Simulation summary

Q: What does GGA-PBEsol give for NbTe [P63/mmc]?
A: The density of states N(E) averaged over approximately EF ± 0.2 eV is 0.752 states/eV per atom and the average Fermi velocity is 4.532 10⁵ m/s.

Q: What does r²SCAN+D3(BJ)-ATM give for hexagonal Pd2Ge [P-62m] (+1.8% shear strain between [0001] and [11-20])?
A: The density of states N(E) averaged over approximately EF ± 0.2 eV is 0.234 states/eV per atom, the strain-induced change in total energy is 1.299 meV/atom and the τ is 1.545 GPa.